Simulation summary

K2TlSbCl6 (space group R3), neutral Cl vacancy (site 1 of 2), 30-atom cell by BLYP => net spin moment of the cell 1 μB, largest spin moment on one atom 0.756 μB
Br2Cl2Pt (space group P-1), Te_Br center, sublattice concentration 1/14 by DFT-PBEsol => net spin moment of the cell 1 μB, largest spin moment on one atom 0.813 μB
AuLiS<sub>2</sub> (space group C2/m), P<sub>S</sub> defect, 8.33% P substitution by DFT-PBEsol => net spin moment of the cell 0.955 μB, largest spin moment on one atom 0.235 μB
Co<sub>3</sub>Fe (space group R-3m), V<sub>Fe</sub><sup>0</sup> defect, 36-site supercell by DFT-r2SCAN (remark: doubtful) => net spin moment of the cell 72.11 μB
Cu<sub>2</sub>As<sub>2</sub>ClF<sub>9</sub> (space group P1), closely spaced impurity pair by r²SCAN+D3(BJ) (remark: not the ground state) => net spin moment of the cell 4 μB, largest spin moment on one atom 0.792 μB, interaction energy of the pair (negative for attraction) 0.002 eV
wolframite-type nickel(II) molybdate (space group P2/c), Nb<sub>Ni</sub> defect, 1/4 substitution by r²SCAN+rVV10 (remark: not the ground state; doubtful) => net spin moment of the cell 3 μB, largest spin moment on one atom 1.580 μB
AsOF (space group P2<sub>1</sub>/c), P<sub>O</sub> defect, 12.5% P substitution by r²SCAN+D3(BJ) => net spin moment of the cell 1 μB, largest spin moment on one atom 0.485 μB
rock-salt stannous selenide, Co<sub>Sn</sub> defect, 3.7% Co substitution by DFT-PBEsol (remark: doubtful) => net spin moment of the cell 2.921 μB